DFT results

We ran HSE06 hybrid DFT on a Ga DB (As_2O back-bonded) near Al2O3/GaAs(001) with Ga termination (0.8 Å into the GaAs from interface 1, the upper cation-terminated (001) face of GaAs against Al2O3, total charge 0, reaction: among the atoms of Ga-H + HF, a step that breaks Ga-H, Al-O, Al-O, O-Al and F-H and forms Ga-O, O-Al, O-Al, Al-F, Al-F, Al-O, Al-O and H-H) (remark: one path at one site in one model; the products have a lower arrangement; not checked against measurements) and found that its final-state energy relative to the isolated neutral passivated site and gas-phase HF is -0.28 eV.